Simulation summary

Al(Me-amd) adsorbed on Ir(111), Me-amd: N,N'-dimethylacetamidinate; rev-vdW-DF2; shortest bond from adsorbate Al to surface Ir: 2.46 Å; Al-N bond length within the adsorbate: 1.92 Å; longest C-N bond length within the adsorbate: 1.45 Å; Al-C bond length within the adsorbate: 2.34 Å; C-C bond length within the adsorbate: 1.49 Å
a-Ta2O5 (4.7 OH/nm²), reaction Ru(PhEt)(Et-chd) → Ru(PhEt)* + Et-chd (Ru(PhEt)(Et-chd) = (1-ethyl-1,4-cyclohexadiene)(ethylbenzene)ruthenium), lateral cell area: 1.27 nm²; rev-vdW-DF2//r²SCAN+rVV10 (remark: r2SCAN+rVV10 missed its lab check on barriers; a lower path may exist; a structure isn't fully relaxed; one patch of a glass that a learned potential made; the saddle may be that of another motion; the slab has a lower form); activation barrier (from the adsorbed state): 2.73 eV; transition-state energy (relative to the separated reactants): 1.48 eV
ZnInGaO4 [R3m], Au substituting for Zn; DFT-HSE06; highest stable charge: 2 e; lowest stable charge: -1 e
gas-phase reaction WF3Cl3 → WF3Cl2 + Cl; ωB97M-V//PBE0-D3(BJ); bond dissociation enthalpy at 298 K: 239.7 kJ/mol; Gibbs energy of reaction at 298 K and 1 bar: 195 kJ/mol; Gibbs energy of reaction at 500 K and 1 bar: 164 kJ/mol; Gibbs energy of reaction at 700 K and 1 bar: 134 kJ/mol
SiFN(CH3)2 on Co/Si-terminated CoSi(100); rev-vdW-DF2; shortest bond from adsorbate N to surface Si: 1.97 Å; shortest bond from adsorbate Si to surface Co: 2.15 Å; shortest bond from adsorbate Si to surface Si: 2.47 Å; C-N bond length within the adsorbate: 1.48 Å; N-Si bond length within the adsorbate: 1.89 Å; Si-F bond length within the adsorbate: 1.62 Å
extra F atom at an interstitial site in an m-HfO2(010) stack between TiN(001) electrodes, O-enriched by 3.7 per nm², 2.6 Å from the outermost electrode layer at interface 1, areal density 9.4×10¹³ cm⁻²; DFT-PBEsol (remark: one site in one model; includes a wider rearrangement of the stack; not checked against measurements); formation energy at the electrode's Fermi level (against F2 molecules): -3.01 eV
Cl-loss channel forming B(SiH3)Cl⁻ in DEA to gaseous B(SiH3)Cl2; ωB97M-V//ωB97X-D3(BJ) (remark: not checked against measurements; a ground state's spin is unsure); thermochemical threshold energy at 0 K: 4.28 eV
gas-phase ion-pair formation e⁻ + HfCl4(py) → HfCl4⁻ + pyridine⁺ + e⁻, py: pyridine; ωB97M-V//ωB97X-D3(BJ) (remark: not checked against measurements); thermochemical threshold energy at 0 K: 8.97 eV
substitutional Cl at a lattice site 4.0 Å below the stepped Mo(321) surface; BEEF-vdW on rescaled rev-vdW-DF2 geometries (remark: the same calculation in rev-vdW-DF2 missed its lab check on pure metals); substitution energy (Cl taken from gaseous HCl minus ½ H2, Mo returned to solid Mo): 4.04 eV
Al/Co-terminated (110) face of CoAl with one arsenic atom substituted at a top-layer aluminum site; rev-vdW-DF2 (remark: this method missed its lab check on pure metals); substitution energy (As taken from gaseous AsH3 minus 3/2 H2, Al returned to solid Al): -1.07 eV; segregation energy (from the like site 4.1 Å deep, negative if this site is favored): -1.58 eV
amorphous In-Ga-Zn oxide (In:Ga:Zn = 3:1:2), O atom (of a hydroxyl; neighbours Zn at 2.02 Å (which has 4 O), In at 2.13 Å (5 O), In at 2.38 Å (5 O); H at 0.970 Å; 0.97 Å from the defect) at interstitial H (charge +1; as a hydroxyl; nearest metals Zn at 2.5 Å, In at 2.5 Å, Zn at 2.7 Å, In at 2.8 Å and Ga at 3.5 Å); LAK on r²SCAN geometries (remark: such values missed their lab check; a learned potential made the glass; includes a lasting rearrangement of the glass); quadrupole coupling C_Q of ¹⁷O: -6.35 MHz; field-gradient asymmetry η: 0.52
CaHgPb [P63/mmc], geometry optimized at the r²SCAN level; r²SCAN + SOC; mean Fermi velocity: 6.82 ×10⁵ m/s
a free-standing (101) film of 5 cation layers cut from tetragonal (P42/nmc) ZrO2, indexed on a 3.6 × 3.6 × 5.2 Å cell, at -3% biaxial strain, bare; r²SCAN+rVV10 (remark: not checked against measurements); surface energy (mean of both faces, relative to the equally strained crystal): 1.33 J/m²; energy relative to the bulk monoclinic (P21/c) phase without strain: 436.3 meV per cation; energy of the equally strained crystal that it was cut from relative to the bulk monoclinic (P21/c) phase without strain: 82.2 meV per cation; magnitude of the difference between its faces' vacuum levels: 0.01 eV
I-loss channel forming SnI3⁻ in DEA to gaseous SnI4; PBE0-D3(BJ)//ωB97X-D3(BJ) (remark: not checked against measurements); thermochemical threshold energy at 0 K: -1.54 eV
AlCl3F on Al/Ir-terminated IrAl(110); r²SCAN+rVV10//rev-vdW-DF2 (remark: the same calculation in rev-vdW-DF2 missed its lab check; some starts fell apart, so it may be short-lived); formation energy (against Al(s), HCl(g), HF(g) and H2(g)): -6.53 eV
amorphous SiO2 surface bearing 1.4 free OH groups per square nanometer, etch step (*O)3SiF + HF(g) → (*O)2SiF2 + *OH (HF breaking the Si-O back bond), Si site with initial bond lengths Si-F 1.58 Å and Si-O 1.63, 1.63, 1.65 Å, breaking the 1.65 Å bond, 1.45 nm² cell; r²SCAN+rVV10 (remark: one patch of a glass that a learned potential made; one site of one small amorphous model; other bonds change too; the surface is metastable, as it has a lower form; charges from the smooth valence density); Bader charge of the reacting Si atom at the transition state: 3.25 e; Bader charge of the reacting O atom at the transition state: -1.54 e; Bader charge of the reacting F atom at the transition state: -0.79 e; Bader charge of the reacting H atom at the transition state: 0.70 e